First-principles data

(111) NiPtSi<sub>2</sub> surface (space group P2<sub>1</sub>/m) by learned potential, on a structure that it relaxed and DFT didn't => MLIP adsorption energy of C (MLIP-relaxed structure, no DFT relaxation) 2.79 eV, MLIP adsorption energy of O (MLIP-relaxed structure, no DFT relaxation) -1.19 eV, ΔΔE_ads(C − O) with both relaxation and energies from a machine-learning interatomic potential and no DFT relaxation 3.99 eV
(010) Co<sub>3</sub>Ga<sub>4</sub> surface (space group Cmmm), slab: large by learned potential, on a structure that it relaxed and DFT didn't => MLIP adsorption energy of C (MLIP-relaxed structure, no DFT relaxation) 2.57 eV, MLIP adsorption energy of O (MLIP-relaxed structure, no DFT relaxation) -0.27 eV, ΔΔE_ads(C − O) with both relaxation and energies from a machine-learning interatomic potential and no DFT relaxation 2.84 eV
(0001) Ni<sub>5</sub>Pr surface (space group P6/mmm) by learned potential, on a structure that it relaxed and DFT didn't => MLIP adsorption energy of C (MLIP-relaxed structure, no DFT relaxation) 1.88 eV, MLIP adsorption energy of O (MLIP-relaxed structure, no DFT relaxation) -1.09 eV, ΔΔE_ads(C − O) with both relaxation and energies from a machine-learning interatomic potential and no DFT relaxation 2.98 eV
(010) NiRhSb<sub>2</sub> surface (space group Pnnm), slab: large by learned potential, on a structure that it relaxed and DFT didn't => MLIP adsorption energy of C (MLIP-relaxed structure, no DFT relaxation) 3.94 eV, E<sub>ads</sub> of CH<sub>3</sub> (MLIP energy and geometry, no DFT relaxation) 0.70 eV, E<sub>ads</sub>(C) − E<sub>ads</sub>(CH<sub>3</sub>) (ML potential energies and geometry, not DFT-relaxed) 3.24 eV
(101) Ir<sub>5</sub>Nb<sub>3</sub> surface (space group I4/mmm) by learned potential, on a structure that it relaxed and DFT didn't => MLIP adsorption energy of C (MLIP-relaxed structure, no DFT relaxation) 1.50 eV, MLIP adsorption energy of O (MLIP-relaxed structure, no DFT relaxation) -1.44 eV, ΔΔE_ads(C − O) with both relaxation and energies from a machine-learning interatomic potential and no DFT relaxation 2.93 eV
(101) AsSeV<sub>2</sub> surface (space group P2<sub>1</sub>/m) by learned potential, on a structure that it relaxed and DFT didn't => MLIP adsorption energy of C (MLIP-relaxed structure, no DFT relaxation) 2.83 eV, MLIP adsorption energy of O (MLIP-relaxed structure, no DFT relaxation) -0.96 eV, ΔΔE_ads(C − O) with both relaxation and energies from a machine-learning interatomic potential and no DFT relaxation 3.79 eV
(10-11) LaMo<sub>6</sub>Te<sub>8</sub> surface (space group R-3), slab: large by learned potential, on a structure that it relaxed and DFT didn't => MLIP adsorption energy of C (MLIP-relaxed structure, no DFT relaxation) 4.86 eV, MLIP adsorption energy of O (MLIP-relaxed structure, no DFT relaxation) 0.81 eV, ΔΔE_ads(C − O) with both relaxation and energies from a machine-learning interatomic potential and no DFT relaxation 4.04 eV
Co2FeGa (space group Fm-3m), (110) surface, slab: large by learned potential, on a structure that it relaxed and DFT didn't => MLIP adsorption energy of C (MLIP-relaxed structure, no DFT relaxation) 1.71 eV, MLIP adsorption energy of O (MLIP-relaxed structure, no DFT relaxation) -0.34 eV, ΔΔE_ads(C − O) with both relaxation and energies from a machine-learning interatomic potential and no DFT relaxation 2.05 eV